First-principles data

A neutral Bi vacancy in FeBiO4 (I41md) (36-atom cell) was studied in HSEsol (remark: doubtful: the cells may be in different spin or electronic states, so their differences needn't come from the stated change), where its net spin moment of the cell equals 21 μB and its largest spin moment on one atom equals 3.533 μB. Within r²SCAN+D3(BJ), the Cl_Se defect (site 3 of 4) in SiSe2 (#14) (1 in 32) is found to have a net spin moment of the cell of 1 μB and a largest spin moment on one atom of 0.295 μB. Within DFT (PBEsol), vanadium replacing Cd in MgCdHgTe3 (#115) (1 in 4) (remark: doubtful: the moment doesn't fit the electron count, so bands are partly filled on this k-mesh) is found to have a net spin moment of the cell of 2.795 μB and a largest spin moment on one atom of 2.329 μB. Br substituting for O (next to 1 Fe) in K2NaFeO3 (Cmme) (1 in 12) was studied in AM05, where its net spin moment of the cell equals 1 μB and its largest spin moment on one atom equals 3.585 μB. Within DD-RSH-CAM, the V_P⁰ defect (site 1 of 2) in Sr8AuP5 (#82) (28-atom cell) is found to have a net spin moment of the cell of 1 μB and a largest spin moment on one atom of 0.032 μB. The As_Se defect in RbAg3Se2 (#164) (1 in 12) was studied in DFT-LDA (remark: doubtful: the moment doesn't fit the electron count, so bands are partly filled on this k-mesh), where its net spin moment of the cell equals 0.555 μB and its largest spin moment on one atom equals 0.255 μB. Within r2SCAN meta-GGA, the Al_Tl defect in Na2TlFeO4 (#10) (1 in 4) is found to have a net spin moment of the cell of 0.000 μB and a largest spin moment on one atom of 4.046 μB. Within HSE06 hybrid DFT, the V_Se⁰ defect (next to 2 Mn) in CsGdMnSe3 (#63) (36-atom cell) (remark: not the ground state) is found to have a net spin moment of the cell of 72 μB and a largest spin moment on one atom of 6.922 μB. Within SOGGA11, the V_Cr⁰ defect in Ca2CrTaO6 (#12) (40-atom cell) (remark: not the ground state) is found to have a net spin moment of the cell of 6 μB and a largest spin moment on one atom of 2.074 μB. The Al_i⁰ defect in InAlS3 (#12) (30-atom cell) was studied in mBEEF, where its net spin moment of the cell equals 0.999 μB and its largest spin moment on one atom equals 0.153 μB. Within r2SCAN meta-GGA, the Mo_Si defect in K2NiF4-type Ca2SiO4 (1 in 5) is found to have a net spin moment of the cell of 2 μB and a largest spin moment on one atom of 1.167 μB. P substituting for O (4-fold site) in SrAuO2 (C2/m) (1 in 12) was studied in PBEsol+SOC, where its net spin moment of the cell equals 0.984 μB, its largest spin moment on one atom equals 0.269 μB and its largest orbital moment on one atom, in size equals 0.017 μB. Within DFT-LDA, the V_Hf⁰ defect in HfSnO4 (#119) (30-atom cell) is found to have a net spin moment of the cell of 4 μB and a largest spin moment on one atom of 0.410 μB. The Fe_Pt defect in 1T-PtS2 (#164) (1 in 9) was studied in r²SCAN+rVV10+SOC (remark: doubtful: the moment doesn't fit the electron count, so bands are partly filled on this k-mesh), where its net spin moment of the cell equals 1.465 μB, its largest spin moment on one atom equals 1.464 μB and its largest orbital moment on one atom, in size equals 0.062 μB. Within r2SCAN meta-GGA, the Mo_Cu defect in delafossite CuGaO2 (14.3% Mo) is found to have a net spin moment of the cell of 5 μB. Co substituting for Cr in Zn2CrAl3O8 (R-3m) (1 in 4) was studied in DFT (PBEsol), where its net spin moment of the cell equals 9 μB and its largest spin moment on one atom equals 2.512 μB.